DFT results

## YAuTe2 [R-3m]
GW (G₀W₀@PBEsol) results
calculated energy gap: 1.53 eV

## K2In2Si3GeO12 [P1]
r2SCAN results
relative permittivity εr (electronic contribution, averaged over directions): 3.010
long-wavelength refractive index n∞ averaged over polarisation directions: 1.735